The silicon-hydrogen pair (Si_Hf–H_i) in ordered Hf0.5Zr0.5O2 in Pc (polar orthorhombic phase, Hf and Zr in alternate (001) planes, charge 0, spin 1/2, about C1 symmetry, nucleus: Hf with 7 O at 2.09 to 2.28 Å, 3.17 Å from the atom with the most spin) was studied in HSE06 (remark: this charge is never the stable one; the isotropic part lacks core polarization), where its ¹⁷⁷Hf A-tensor eigenvalue of smallest magnitude equals 4.33 MHz, its intermediate-magnitude principal value of the ¹⁷⁷Hf hyperfine tensor equals 4.50 MHz and its hafnium-177 hyperfine interaction tensor eigenvalue farthest from zero equals 5.99 MHz.